Computed values

Zr4Se2Te3S3 in Cm
functional: optB88-vdW
remark: doubtful: it includes the strain energy of another functional's geometry
energy relative to the composition-weighted average of Zr2SeTe3 and Zr2SeS3 in their Pm forms: 14.26 meV/atom